DFT results

C14 Mg2Y [P63/mmc], neutral Y vacancy, 36-atom cell / optB88-vdW / electronic DOS in a window of about ±0.4 eV centered on the Fermi energy: 1.084 states/eV per atom
TaMoS2Se2 [P3m1] / rev-vdW-DF2 (remark: doubtful) / electronic DOS in a window of about ±0.4 eV centered on the Fermi energy: 0.352 states/eV per atom